DFT results

* U2SO3Cl4 (space group R3m): MACE-MPA-0+D3(BJ) (machine-learned potential) (remark: doubtful: the cell and its end members may not have kept one structure) energy of mixing ΔE_mix (reference states: UO2Cl2 and US2Cl2, both in space group R-3m) 32.59 meV/atom